{"compound": "As2SSe2", "space_group": "#166", "method": "r2SCAN+D3(BJ)", "energy of formation [eV/atom]": -0.12}